First-principles data

HSE06 run on C24H38N2O4 (P-1) finished: computed minimum direct band gap = 3.87 eV, computed electronic band gap Eg with SOC included = 3.87 eV